We ran r2SCAN+U shifted to the HSE06 gap on V₂OF₅ in No. 1 and found that its photon energy hν at the 1 per micron onset of direct absorption is 2.94 eV, its calculated optical absorption onset relative to Eg is 0.03 eV, its photon energy hν at the 10 per micron onset of direct absorption is 3.34 eV, its direct-transition absorption coefficient α(589 nm) is 0.00 per μm and its ideal PCE at 0.5 μm absorber thickness (direct transitions only) is 5.2 %.

We ran r2SCAN shifted to the HSE06 gap on Ba4TbSbO8 in Cmmm (remark: 4f levels left out) and found that its photon energy hν at the 1 per micron onset of direct absorption is 5.24 eV, its calculated optical absorption onset relative to Eg is 0.62 eV, its photon energy hν at the 10 per micron onset of direct absorption is 6.10 eV, its direct-transition absorption coefficient α(589 nm) is 0.00 per μm and its ideal PCE at 0.5 μm absorber thickness (direct transitions only) is 0.0 %.

When Rb₃MnBr₅ in No. 140 is calculated with r2SCAN+U+rVV10 shifted to the HSE06 gap, the photon energy hν at the 1 per micron onset of direct absorption is 5.00 eV, the calculated optical absorption onset relative to Eg is 0.14 eV, the photon energy hν at the 10 per micron onset of direct absorption is 5.16 eV, the direct-transition absorption coefficient α(589 nm) is 0.00 per μm and the ideal PCE at 0.5 μm absorber thickness (direct transitions only) is 0.0 %.

We ran r2SCAN shifted to the HSE06 gap on KCu₄MgV₃O₁₃ in No. 11 and found that its photon energy hν at the 1 per micron onset of direct absorption is 3.37 eV, its calculated optical absorption onset relative to Eg is 0.09 eV, its photon energy hν at the 10 per micron onset of direct absorption is 3.75 eV, its direct-transition absorption coefficient α(589 nm) is 0.00 per μm and its ideal PCE at 0.5 μm absorber thickness (direct transitions only) is 1.9 %.

When cesium acetylide (Cs₂C₂) in No. 189 is calculated with r2SCAN shifted to the HSE06 gap, the photon energy hν at the 1 per micron onset of direct absorption is 4.52 eV, the calculated optical absorption onset relative to Eg is 0.41 eV, the photon energy hν at the 10 per micron onset of direct absorption is 5.02 eV, the direct-transition absorption coefficient α(589 nm) is 0.00 per μm and the ideal PCE at 0.5 μm absorber thickness (direct transitions only) is 0.0 %.

We ran r2SCAN+U shifted to the HSE06 gap on Tl₄VF₇ in No. 12 and found that its photon energy hν at the 1 per micron onset of direct absorption is 4.61 eV, its calculated optical absorption onset relative to Eg is 1.09 eV, its photon energy hν at the 10 per micron onset of direct absorption is 5.85 eV, its direct-transition absorption coefficient α(589 nm) is 0.00 per μm and its ideal PCE at 0.5 μm absorber thickness (direct transitions only) is 0.1 %.

When CsTl(SO₄)₂ in No. 147 is calculated with r2SCAN shifted to the HSE06 gap, the photon energy hν at the 1 per micron onset of direct absorption is 4.53 eV, the calculated optical absorption onset relative to Eg is 0.21 eV, the photon energy hν at the 10 per micron onset of direct absorption is 4.74 eV, the direct-transition absorption coefficient α(589 nm) is 0.00 per μm and the ideal PCE at 0.5 μm absorber thickness (direct transitions only) is 0.0 %.

When magnesium orthogermanate (Mg₂GeO₄) in No. 74 is calculated with r2SCAN shifted to the HSE06 gap, the photon energy hν at the 1 per micron onset of direct absorption is 5.09 eV, the calculated optical absorption onset relative to Eg is 0.16 eV, the photon energy hν at the 10 per micron onset of direct absorption is 6.18 eV, the direct-transition absorption coefficient α(589 nm) is 0.00 per μm and the ideal PCE at 0.5 μm absorber thickness (direct transitions only) is 0.0 %.

We ran r2SCAN+U shifted to the HSE06 gap on LiBiMnF₆ in No. 163 and found that its photon energy hν at the 1 per micron onset of direct absorption is 5.08 eV, its calculated optical absorption onset relative to Eg is 0.21 eV, its photon energy hν at the 10 per micron onset of direct absorption is 5.38 eV, its direct-transition absorption coefficient α(589 nm) is 0.00 per μm and its ideal PCE at 0.5 μm absorber thickness (direct transitions only) is 0.0 %.

When potassium sodium niobate (KNaNb₂O₆) in No. 6 is calculated with r2SCAN shifted to the HSE06 gap, the photon energy hν at the 1 per micron onset of direct absorption is 4.33 eV, the calculated optical absorption onset relative to Eg is 0.98 eV, the photon energy hν at the 10 per micron onset of direct absorption is 4.55 eV, the direct-transition absorption coefficient α(589 nm) is 0.00 per μm and the ideal PCE at 0.5 μm absorber thickness (direct transitions only) is 0.0 %.

We ran r2SCAN shifted to the HSE06 gap+SOC on Rb₂AgBiF₆ in No. 14 and found that its photon energy hν at the 1 per micron onset of direct absorption is 4.38 eV, its calculated optical absorption onset relative to Eg is 0.41 eV, its photon energy hν at the 10 per micron onset of direct absorption is 4.48 eV, its direct-transition absorption coefficient α(589 nm) is 0.00 per μm and its ideal PCE at 0.5 μm absorber thickness (direct transitions only) is 0.0 %.

When C₇H₇FN₂S in No. 14 is calculated with r2SCAN+rVV10 shifted to the HSE06 gap, the photon energy hν at the 1 per micron onset of direct absorption is 4.50 eV, the calculated optical absorption onset relative to Eg is 0.03 eV, the photon energy hν at the 10 per micron onset of direct absorption is 4.55 eV, the direct-transition absorption coefficient α(589 nm) is 0.00 per μm and the ideal PCE at 0.5 μm absorber thickness (direct transitions only) is 0.0 %.